First-principles data

DFT (PBEsol) run on Pd3CuSr4 (No. 6) finished: ΔH_f = -0.38 eV atom⁻¹
r2SCAN meta-GGA run on PdY2Ca (No. 123) finished: cell length a = 3.561 Å, lattice parameter c = 9.356 Å
WC run on RhPt5In2 (Pbam), neutral Rh-on-In antisite, 32-atom cell, from the pure elements (remark: doubtful: it includes the strain energy of another functional's geometry) finished: defect formation energy = 1.54 eV
OFR2 run on Bi2HgSn2 (No. 127) (remark: doubtful: it includes the strain energy of another functional's geometry) finished: ΔH_f = 0.14 eV atom⁻¹
optB88-vdW run on TaHfB4 (No. 191) (remark: doubtful) finished: density of electronic states g(E) within roughly 0.4 eV on either side of the Fermi level = 0.240 states/eV per atom
r2SCAN meta-GGA run on In4Cu (No. 12), neutral interstitial C atom, supercell size: 30 atoms finished: density of electronic states g(E) within roughly 0.4 eV on either side of the Fermi level = 0.358 states/eV per atom
DFT (PBEsol) run on (11-20)-oriented SnAu2Sb2 surface (No. 166), thickness t = 8.2 Å finished: work function φ = 4.50 eV
HSE06 hybrid DFT run on Ca3Pd2 (P4/mbm), (101) surface, 14.5 Å film finished: density of electronic states g(E) within roughly 0.2 eV on either side of the Fermi level = 0.445 states/eV per atom
r2SCAN meta-GGA run on (11-20)-oriented HfMgAs2 surface (No. 160), thickness t = 3.8 Å finished: E_vac − E_VBM = 5.24 eV
vdW-DF3-opt2 run on InPt4Sr (No. 216), Al at the In position, 1 out of 4 (remark: doubtful: it includes the strain energy of another functional's geometry) finished: energy of substitution = 0.23 eV
MACE-MPA-0 (machine-learned potential) run on Cu2PdNi5Mg8 (No. 10) finished: transverse acoustic velocity v_T in polycrystalline form = 2.537 km s⁻¹, Debye temperature derived from elastic moduli = 344.4 K
r2SCAN meta-GGA run on SrCuInS3 (Cmcm), As substituting for S (6-fold site), 1 in 18 finished: largest local spin magnetic moment μ_spin = 0.154 Bohr magnetons
DFT (PBEsol) run on GaZn2CuSe4 (No. 160), neutral Ga vacancy defect, supercell size: 32 atoms finished: density of electronic states g(E) within roughly 0.4 eV on either side of the Fermi level = 0.299 states/eV per atom
r2SCAN meta-GGA run on Si5Ge3Sn2 (Cm) finished: cell length a = 13.42 Å, cell parameter along the b axis = 4.036 Å, lattice parameter c = 9.906 Å, density = 4.230 g/cm³, mean nearest-neighbor separation = 2.425 Å, cell angle beta (conventional cell) = 119.3 degrees
r2SCAN meta-GGA run on WMoMg2N4 (No. 12) finished: cell volume per atom = 9.7 A^3/atom
r2SCAN meta-GGA run on (100)-oriented GaRh2YSi surface (No. 129), thickness t = 8.1 Å (remark: doubtful) finished: density of electronic states g(E) within roughly 0.2 eV on either side of the Fermi level = 0.495 states/eV per atom
r2SCAN+SOC run on (001)-oriented PtSi2 surface (No. 58), thickness t = 12.5 Å finished: work function φ = 4.86 eV
r2SCAN meta-GGA run on (10-10)-oriented hcp Er surface, thickness t = 6.1 Å (remark: doubtful) finished: magnetic moment = 3.27 μB per atom
GW (G0W0 from r2SCAN) run on Sr2CaSnTe4 (P2/m), Al substituting for Sn, 1 in 4 (remark: doubtful) finished: calculated largest energy gap near the Fermi level = 0.706 eV
r2SCAN meta-GGA run on Zr3TaSi2 (Fmm2), neutral Si vacancy, 36-atom cell, from the pure elements finished: defect formation energy = 3.90 eV
PET-OMat-S (machine-learned potential) run on AuSr2Ge3 (No. 69), Pb at the Ge position (site 2 of 2), 1 out of 12 finished: energy of substitution = 0.79 eV
r2SCAN meta-GGA run on Ge3Sn2SiN8 (No. 6), neutral antisite Si on the Ge sublattice (site 1 of 3), 28-atom cell, chemical potentials of the pure elements finished: defect formation energy = -2.74 eV
DFT-LDA run on HfNi5 (F-43m) finished: magnetic moment = 0.00 μB per atom
HSE06 hybrid DFT run on TiZrHf2N4 (No. 123), Pb at the Zr position, 1 out of 4 finished: density of electronic states g(E) within roughly 0.4 eV on either side of the Fermi level = 0.274 states/eV per atom
MACE-MPA-0 (machine-learned potential) run on MoWSi3C5 (Cm) finished: transverse acoustic velocity v_T in polycrystalline form = 3.549 km s⁻¹, Debye temperature derived from elastic moduli = 522.9 K
Stillinger-Weber (force field) run on Cd2ZnHgSe2Te2 (Cm) finished: incompressibility = 49 GPa
SevenNet-0 (machine-learned potential) run on HfMgO3 (No. 148) finished: ΔH_f = -3.21 eV atom⁻¹
r2SCAN meta-GGA run on In2Zr9Mg (No. 123), Ca at the Mg position, 1 out of 4 finished: cell length a = 4.490 Å, lattice parameter c = 13.45 Å, mean dopant–neighbour distance over the 12 closest atoms = 3.250 Å, lattice volume change on a per-atom basis = 1.113 %
DFT-LDA run on AgIn3Sn2S8 (R3m), Br substituting for S (next to 1 Ag, 2 In and 1 Sn), 1 in 16 (remark: doubtful: it includes the strain energy of another functional's geometry) finished: energy of substitution = -0.64 eV
HSE06 hybrid DFT run on BaIrNiZn (R3m), (11-20) surface, 6.4 Å film (remark: doubtful: the cells may differ in a second way, such as a distortion that only some of them made, so their differences needn't come from the stated change) finished: density of electronic states g(E) within roughly 0.2 eV on either side of the Fermi level = 0.514 states/eV per atom
DFT (PBEsol) run on W4MoS6Te4, P substituting for S (site 2 of 6) in a sheet, 1 in 18 finished: total spin moment per cell = 0.998 Bohr magnetons, largest local spin magnetic moment μ_spin = 0.170 Bohr magnetons
r2SCAN+SOC run on BaRh4Si4 (I4/m), As substituting for Si, 1 in 12 (remark: doubtful: it includes the strain energy of another functional's geometry) finished: energy of substitution = 0.64 eV